Formula; Case; Functional; Remark; Result
amorphous Ga2O3; Ga atom (bonded to 4 O at 1.85 to 1.88 Å) (the lower in coupling of 2 such), defect-free, quenched sample 4; r2SCAN with semicore states; "such values missed their lab check; a learned potential made the glass"; ⁷¹Ga QCC (C_Q) 22.2 MHz
amorphous InGaZnO4 of low density (5.53 g/cm³); "Ga atom (bonded to 4 O; 2.93 Å from the defect) at interstitial H (charge +1; as a hydroxyl; nearest metals Ga at 2.3 Å, Zn at 2.6 Å, Zn at 2.7 Å, Ga at 2.9 Å and In at 3.1 Å)"; LAK on r2SCAN geometries; "such values missed their lab check; a learned potential made the glass; the sign means little, as η is near 1"; ⁷¹Ga QCC (C_Q) -10.8 MHz
amorphous phase of In-Ga-Zn-O with 1:3:2 cation stoichiometry; "Ga atom (bonded to 4 O; 3.15 Å from the defect) at interstitial H (charge -1; as H on metal; nearest metals In at 1.8 Å, Zn at 2.2 Å, Zn at 2.9 Å, Zn at 2.9 Å and Ga at 3.1 Å)"; DFT-r2SCAN; "such values missed their lab check; a learned potential made the glass; usually not the lowest form at this charge; includes a lasting rearrangement of the glass"; "⁷¹Ga QCC (C_Q) 17.3 MHz; EFG asymmetry parameter η 0.37"